Simulation summary

We ran r2SCAN meta-GGA on RhPS (Pca2₁) (remark: signs depend on the cell's orientation) and found that its d15 coefficient is 1.7 pC/N, its d24 coefficient is 0.5 pC/N, its d31 coefficient is 0.7 pC/N, its d32 coefficient is -0.5 pC/N and its d33 coefficient is -0.2 pC/N.
We ran r2SCAN+U and HSE06 on CoV₅O₁₂ (P1) (remark: signs depend on the cell's orientation) and found that its d11 coefficient is -0.3 pC/N, its d12 coefficient is -1.4 pC/N, its d13 coefficient is 1.0 pC/N, its d14 coefficient is 0.3 pC/N, its d15 coefficient is -1.7 pC/N and its d16 coefficient is 0.1 pC/N.
We ran r2SCAN meta-GGA on GaOF (P4₁2₁2) (remark: signs depend on the cell's orientation) and found that its d14 coefficient is 0.8 pC/N.
We ran r2SCAN+U and HSE06 on VMoO₅ (Cm) (remark: signs depend on the cell's orientation) and found that its d31 coefficient is -2.4 pC/N, its d32 coefficient is 1.7 pC/N, its d33 coefficient is -4.2 pC/N and its d35 coefficient is 4.5 pC/N.
We ran r2SCAN+rVV10 and r2SCAN on defect chalcopyrite HgGa₂Te₄ (I4̄) (remark: signs depend on the cell's orientation) and found that its d14 coefficient is 6.0 pC/N, its d15 coefficient is -1.3 pC/N, its d31 coefficient is 0.7 pC/N and its d36 coefficient is 6.2 pC/N.
We ran r2SCAN meta-GGA on Ba₂Nb₂O₇ (Cmc2₁) (remark: signs depend on the cell's orientation) and found that its d15 coefficient is -66.6 pC/N, its d24 coefficient is -29.4 pC/N, its d31 coefficient is 31.3 pC/N, its d32 coefficient is -21.7 pC/N and its d33 coefficient is -69.4 pC/N.
When NiNb₂O₆ (P321) is calculated with r2SCAN+U and HSE06 (remark: signs depend on the cell's orientation), the d11 coefficient is 0.1 pC/N and the d14 coefficient is 8.6 pC/N.
We ran r2SCAN meta-GGA on Zn8TeSe7 (F-43m) (remark: signs depend on the cell's orientation) and found that its d14 coefficient is 0.6 pC/N.